DFT results

CaFeO12P3Ti (R3c) (temperature: 300 K) was studied in r2SCAN+U, where its four phonon percent of heat carrying phonons scattering equals 16 and its tunnelling percent of conductivity equals 35.